| compound | symmetry | experiment | functional | remark | calculated energy band gap [eV] |
|---|---|---|---|---|---|
| rhombohedral KY(SO<sub>4</sub>)<sub>2</sub> | R-3, no. 148 | - | HSE06 | - | 7.7 |
| trigonal Rb<sub>3</sub>Ho(BO<sub>3</sub>)<sub>2</sub> | P-3m1, no. 164 | - | HSE06 | 4f levels left out | 4.4 |
| monoclinic ordered TiRhSb<sub>0.5</sub>As<sub>0.5</sub> | Pm, no. 6 | - | HSE06 | - | 1.5 |
| monoclinic CuSH | P2<sub>1</sub>, no. 4 | - | r2SCAN+rVV10 | - | 1.8 |
| SnWO4 | Pnna | band gap = 1.7 eV (α, orthorhombic) | GW (G0W0 from r2SCAN) | - | 2.6 |
| tetragonal Sc<sub>2</sub>Mg<sub>2</sub>PtCuZn<sub>2</sub> | P-4m2, no. 115 | - | r²SCAN | - | 0.0 |
| cubic KRaGdWO<sub>6</sub> | F-43m, no. 216 | - | HSE06 | - | 3.9 |
| monoclinic Tl<sub>3</sub>DyBi<sub>2</sub>Se<sub>6</sub> | C2/m, no. 12 | - | HSE06 | 4f levels left out | 1.2 |
| monoclinic K<sub>3</sub>Sc<sub>2</sub>PaSe<sub>6</sub> | C2/m, no. 12 | - | HSE06 | - | 0.0 |
| monoclinic Rb<sub>2</sub>PmDySe<sub>4</sub> | P2/m, no. 10 | - | HSE06 | 4f levels left out | 2.6 |
| cubic WCrMnGa | F-43m, no. 216 | - | HSE06 | - | 0.0 |
| orthorhombic IrPt<sub>2</sub>Zn<sub>8</sub> | Immm, no. 71 | - | r²SCAN | - | 0.0 |